Calculated properties

Compound, Case, Functional, A_iso(¹³C) [MHz], Dipolar ¹³C hyperfine coupling constant T (A∥ = a_iso + 2T) [MHz], Voronoi spin population of the atom [electrons]
cubic diamond (C), "(Ge_C–B_C) defect complex, charge 0, spin 1/2, about C3v symmetry, nucleus: C with 4 C at 1.52 to 1.55 Å, 5.35 Å from the atom with the most spin, mean of 3 alike", PBEsol on HSE06 geometries, 2.88, 1.07, 0.007